crystal & space group & theory & remark & result \\
\hline
Al$_{8}$Te$_{2}$Se$_{3}$S$_{3}$ & P3m1 & PET-MAD-S 1.6+D3(BJ) (machine-learned potential) & - & G$_{VRH}$ 15.71 GPa; Hill-averaged Young's modulus 40.77 GPa; C$_{11}$ 94.91 GPa; C$_{12}$ 25.95 GPa; C$_{13}$ 11.18 GPa; C$_{33}$ 42.89 GPa \\
CdZnO2 & Pmc21 & DFT (LDA) & doubtful: the gap is so narrow that the bands may be crossed or inverted & calculated lowest direct band-gap energy E$_{dir}$ 0.123 eV \\
Hf$_{4}$Cr$_{3}$N$_{7}$ & C2/m & SevenNet-l3i5 (machine-learned potential) & without LO-TO splitting & highest phonon wavenumber at q = 0 (without LO–TO splitting) 536 cm^-1 \\
FePtNi6 & Pmm2 & revPBE & - & electronic density of states near the Fermi level (within about 0.2 eV) 1.238 states/eV per atom; electron spin polarization in an energy window around E$_{F}$ -70.28 %; largest atomic spin magnetic moment 2.921 Bohr magnetons \\